First-principles data

We ran PBEsol on rescaled r2SCAN geometries on a freestanding [100]-oriented nanowire, 0.42 nm in diameter, of zirconium silicide ZrSi$_{2}$ (Cmcm, #63) (wire stoichiometry ZrSi$_{2}$, 3-atom 1D unit cell, alternative spin state, summed moment 0.45 μB/cell, max. local moment 0.43 μB) and found that its energy per 3-atom cell above the magnetic state with local moments of up to 0.7 μB totaling 0.71 μB is 0.011 eV.